{"compound": "Sc₂Ge₅", "space_group": "P-4m2", "method": "r²SCAN", "calculated band gap [eV]": 0.00}
{"compound": "PdGeO4", "space_group": "Cmmm", "method": "r²SCAN", "net magnetization [μB per atom]": 0.00}
{"compound": "TiFe", "space_group": "Pm-3m", "method": "r²SCAN", "G-modulus [GPa]": 117, "Young modulus [GPa]": 295}
{"compound": "VTi₃Sr₄N₈", "space_group": "P4mm", "system": "double counting: fixed, bands: pbesol, kelvin: 600", "method": "PBEsol+DMFT at 600 K with a fixed double counting, paramagnetic", "DMFT gap in the paramagnetic phase [eV]": 0.0, "mass enhancement m*/m from DFT+DMFT": 3.00, "γ_DMFT per f.u. [mJ/(mol K²)]": 23.7, "largest dynamically screened local magnetic moment along a single axis in the paramagnetic phase (DMFT) [μB]": 0.71, "highest DMFT-calculated instantaneous local moment along the quantization axis [μB]": 1.69}